Simulation summary

* non-crystalline InGaZnO4, Zn atom (bonded to 4 O; 2.60 Å from the defect) at an O vacancy holding one H (charge +1; as H on metal; the missing O was bonded to 2 Ga and 2 Zn; nearest metals Zn at 1.7 Å, Ga at 1.7 Å, Ga at 2.3 Å, Zn at 2.6 Å and Zn at 3.6 Å): r2SCAN (remark: such values missed their lab check; a learned potential made the glass) ⁶⁷Zn quadrupolar coupling constant C_Q 41.1 MHz, quadrupolar asymmetry 0.26